Calculated properties

According to HSE06 (VASP, on relaxed structures, arrangements: 3, cutoff ev: 650, fock grid: Normal, force limit: 0.015), O hopping along O-Si⁴⁺-O in amorphous SiO2, model C (around 1: Si-O-Si 109° and 131°) has a diffusion barrier of 2.09 eV.